DFT results

When the reaction Si-N + H2S → Si-SH + H-N of one molecule with one Si-N bond in a-SiCN:H with 39 at.% H (modeled as Si36N22C28H54) (at one 1.75 Å bond picked as typical, with the attacked Si bonded to 1 N and 3 C, and the leaving N to 3 Si at angles of 119° and 143° to the bond, in the product) is calculated with r2SCAN+rVV10 (remark: the glass is a bond-switching model), the atoms-in-molecules (AIM) charge on the Si undergoing attack is 2.64 e, the atoms-in-molecules (AIM) net charge of the leaving nitrogen is -2.00 e, the AIM charge on the sulfur atom from the reactant molecule is -0.63 e and the Bader charge on the transferred H atom is 0.44 e.